Computed values

With r2SCAN, we obtain for a neutral H interstitial in CaF2 (space group Fm-3m) (24-atom cell) (remark: doubtful) a largest atomic spin magnetic moment of 0.737 μB. Calculations on AsPV₂O₈ (space group Amm2) with PBE yield a largest atomic spin magnetic moment of 1.806 μB and an energy of mixing ΔE_mix (reference states: PVO₄ and AsVO₄, both in space group Cmcm) of 6.884 meV per atom.